Formula & Symmetry & Method & Result \\
\hline
ZnMnTi2O6 & R3 & HSE06, on the structure from r2SCAN+U & electronic part of the relative permittivity (ε$_{el}$) 4.97 \\
Ba$_3$CoO$_5$ & No. 130 & r²SCAN & density 5.90 g/cc; energy above the lowest-energy combination of other phases -13 meV per atom; cohesive energy 5.19 eV atom⁻¹ \\
Ti$_2$GaN & No. 194 & r²SCAN & magnetization M 0.00 μB per atom \\
Zr$_4$C$_3$O & No. 65 & GGA-PBEsol & ρ(300 K) for 8 nm × 8 nm wire 23.6 uOhm cm \\